r2SCAN predicts that CoTi2W in P4/mmm, #123 (remark: the magnetic order is undecided) has a largest atomic moment of 1.23 μB, a magnetisation of 0.00 T, a size of the spin polarisation at Fermi level of 0.00 % and a lead of parallel spins over the best other order of -4 meV per magnetic atom.
r2SCAN gives Mn2WAl in Fm-3m a largest atomic moment of 3.23 μB, a magnetisation of 1.05 T, a size of the spin polarisation at Fermi level of 4 % and a lead of parallel spins over the best other order of 53 meV per magnetic atom.